Crystal & Symmetry & Case & Functional & Remark & Surface energy σ [J m⁻²] \\
\hline
dibarium ferrite (Ba2Fe2O5) & P4/mmm & (103) surface & r2SCAN & - & 0.76 \\
MgCdTe2 & R3m & (11-20) surface & r2SCAN+rVV10 & - & 0.42 \\
K7NaSn8O12 (10-14) surface & R32 & - & r2SCAN & - & 0.41 \\
Li2InTe2 (11-22) surface & P-3m1 & - & r2SCAN & - & 0.20 \\
Na2ZrSnTe4 (10-1) surface & P2/c & - & r2SCAN+rVV10 & - & 0.35 \\
Y5Ni10Al2 (141) surface & Imm2 & no spin & r2SCAN & - & 1.60 \\
Mg4MnNbN6 & C2 & (131) surface & r2SCAN & - & 1.06 \\
CsRu3O6 (001) surface & P21/m & - & r2SCAN & - & 0.32 \\
Sr2SmNbO6 & P21/c & (10-1) surface & r2SCAN & - & 1.06 \\
K2Ni2Si2O7 (100) surface & C2/m & - & r2SCAN+U & - & 0.49 \\
W3TeS5 (0001) surface & R3m & - & r2SCAN & - & 0.05 \\
ThOs2P2 (10-11) surface & P3221 & - & r2SCAN & - & 1.50 \\
Tb2Ni2O7 & Fd-3m & (110) surface, no spin & r2SCAN & may be polar & 1.45 \\
La2Tm3Ru2 & C2/c & (100) surface, another cut & r2SCAN & - & 1.04 \\
HgIn14Ge6S28 (011) surface & P-1 & - & r2SCAN & perhaps lowered by a distortion & 0.27 \\
SrNi2B2C (110) surface & I4/mmm & no spin & r2SCAN & - & 1.27 \\